* Pb8Se3Te5 in Pmm2, neutral Se vacancy (site 3 of 3), 32-atom cell: HSEsol (remark: doubtful) computed occupied-unoccupied gap 0.455 eV
* L12 Pt3Sn, point defect Lu_Sn, 1 in every 8 substituted: TM density of states N(E) averaged over approximately E_F ± 0.4 eV 0.381 states/eV per atom
* InGa3V4O16 in #5: B1WC (remark: doubtful: it includes the strain energy of another functional's geometry) InVO4–GaVO4 mixing energy (P2/c endmembers as reference) 12.74 meV atom⁻¹
* TaNb2Mo3 in #123, (110) slab, thickness t = 9.0 Å: HSE06 computed band gap 0.00 eV
* Sr3Zn3SiGe2 in #155: PET-OMat-S (machine-learned potential) speed of sound (shear waves, polycrystal) 2.669 km s⁻¹, Θ_D (elastic) 300.4 K
* NaAlAsO4F in #15, (010) slab, thickness t = 8.5 Å: SevenNet-l3i5+D3(BJ) (machine-learned potential) E_surf 2.37 J m⁻²
* strontium zinc oxide (SrZnO2) in #33: vdW-DF-cx CBM effective mass 0.34 mₑ
* Ba2CaAg2S4 in #12: MACE-MPA-0 (machine-learned potential) (remark: without LO-TO splitting) highest-frequency Γ mode without LO–TO splitting 247 cm^-1